Simulation summary

We ran CCSD(T)//ωB97X-D3(BJ) on the gas-phase dissociation Si(vinyl)2 → Si(vinyl) + C2H3 (remark: not checked against measurements) and found that its bond dissociation energy (BDE) at 0 K is 3.63 eV.
When trisilylamine adsorbed on fluorinated monoclinic HfO2(001), with 7.6 bridging F per nm² (molecularly adsorbed at 0.95 per nm²) is calculated with r²SCAN+rVV10 (remark: one of several forms of this termination; the surface is metastable, as it has a lower form; at best metastable, as a reacted form is lower in r2SCAN+rVV10), the net Bader charge of the adsorbate is 0.11 e and the adsorption-induced change in vacuum level, ΔE_vac is -0.54 eV.